Simulation summary

LAK + Landauer transport predicts that W at the Σ9 (114)[1-10] symmetric tilt grain boundary in bcc Mo (substituting for Mo, 4.75 solute atoms per nm²) (remark: the same calculation in r2SCAN missed its lab check on pure metals' clean boundaries; the solute hardly binds there; the solute's site lies off the boundary plane; may not be converged) has an increase in resistance-area product over the clean boundary of 0.032 fΩ m², an area-specific resistance of 0.991 fΩ m², a mean reflection coefficient for electrons of 54.0 % and a specific Landauer conductance (per unit area) of 0.5452 ×10¹⁵ S/m².
PBEsol + Landauer transport gives Ti at the symmetric (20-21)[1-210] tilt GB in Ru (hcp) (substituting for Ru, 4.18 solute atoms per nm²) (remark: the same calculation in r2SCAN missed its lab check on pure metals' clean boundaries; may not be converged) an increase in resistance-area product over the clean boundary of 0.164 fΩ m², an area-specific resistance of 0.636 fΩ m², a mean reflection coefficient for electrons of 48.7 % and a specific Landauer conductance (per unit area) of 0.7662 ×10¹⁵ S/m².